Computed values

formula, space group, method, result, observed
AuBe5-type Ni5Zr, F-43m, PBE+D3, volume 12 Å³/atom, -
chalcopyrite ZnSiP2, I-42d, r²SCAN, energy of formation -0.4 eV/atom, "formation enthalpy = -123.9 kJ/mol, or -0.321 eV/atom"